Simulation summary

Compound; Symmetry; Theory; Volume [A^3/atom]
ordered Zn0.5Hg0.5O; C2/c; HSE06; 13.4
Cu2MnSnSSe3; Cm; HSE06; 23.3
ordered NbTaSi0.25Ge0.75; Amm2; r2SCAN; 17.1
TaTi3Mo4; Pmmm; PET-OMat-S (machine-learned potential); 16.1